First-principles data

GaN(10-10) with all Ga on-top sites singly occupied by NH2 and all N on-top sites by H, band of the bend of NH bonded to three Ga (the lower in wavenumber of 2 such; one mode per cell) at the reacting site before the step N-H* + HfCl4 → N-HfCl3* + HCl, simulation cell of 1.0 nm² / rev-vdW-DF2 / wave number (harmonic): 984 cm-1
GaAs(110), with one OH on each top Ga and one H on each top As, band of the symmetric Mo-O stretch of O bonded to Mo (one mode per cell) at the reacting site after the step O-H* + MoO2Cl2 → O-MoO2Cl* + HCl, 1.4 nm² cell / r2SCAN+rVV10 (remark: the product may have lower forms) / wave number (harmonic): 990 cm-1 / harmonic band position after H → D exchange: 989 cm-1
amorphous Si3N4 at surface coverages of 4.3 nm⁻² for NH2 and 4.3 nm⁻² for NH, band of the bend of NH bonded to two Si (mixed with the antisymmetric Si-N stretch of NH bonded to two Si; the 2nd highest in wavenumber of 3 such; 3 modes per cell), simulation cell of 1.2 nm² / r2SCAN+rVV10 (remark: such values missed their lab check in r2SCAN+rVV10; one small patch, and a learned potential made the glass) / intensity-weighted mean harmonic frequency: 1106 cm-1 / harmonic band position after H → D exchange: 966 cm-1
α-cristobalite SiO2(101) surface with 4.9 single silanol groups per nm², band of the antisymmetric Hf-Cl stretch of Cl bonded to Hf (mixed with the skeletal bend at Si bonded to four O; 2 modes per cell) at the reacting site after the step Si-O-H* + HfCl4 → Si-O-HfCl3* + HCl (earlier: SiCl4 binds at O-H and loses Cl as HCl, then H2O replaces the grafted group's Cl with OH, releasing HCl (three times)), simulation cell of 1.6 nm² / rev-vdW-DF2 (remark: such values missed their lab check in r2SCAN+rVV10; the product may have lower forms; less sure, as it couples to atoms that were held) / intensity-weighted mean harmonic frequency: 330 cm-1
hydroxylated α-Al2O3(0001), with 15.3 bridging OH per nm², gain peak (mostly the O-H stretch of hydrogen-bonded OH bonded to two Al and Ru; the higher in wavenumber of 2 such) in the infrared difference spectrum (after less before, reacting groups only, field normal to the surface, 20 cm-1 line width) of the step O-H* + RuCp2 → O-Ru(C5H5)* + CpH, 1.4 nm² cell / r2SCAN+rVV10 (remark: such values missed their lab check in r2SCAN+rVV10; the product may have lower forms) / wave number (harmonic): 3644 cm-1
ferroelectric orthorhombic hafnium oxide, H_i–Ti_Hf complex, charge +1, C1 symmetry, local vibrational mode: the 3rd highest of 3, a bend or wag of H across its bond to O / HSE06 at r2SCAN's lattice / wave number within the harmonic approximation: 872 cm-1
β-silicon carbide, H_i–C_Si complex, 3C polytype, charge +1, C3v symmetry, local vibrational mode: the 3rd highest of 4, mostly of atoms other than the defect's H and C, in a phonon gap / RPBE at r2SCAN's lattice (remark: its lab check passed, but had no case like this) / ω_harm (90-site cell, 1 k-point): 666 cm-1
adsorbate-free Ru(0001), loss peak (mostly the C-O stretch of O bonded to C and Ru) in the infrared difference spectrum (after less before, reacting groups only, field normal to the surface, 20 cm-1 line width) of the step W(CO)5* → W(CO)4* + CO* (earlier: W(CO)6 dissociates at its bond to CO), simulation cell of 1.0 nm² / r2SCAN+rVV10 (remark: such values missed their lab check in r2SCAN+rVV10; the product may have lower forms) / wave number (harmonic): 1564 cm-1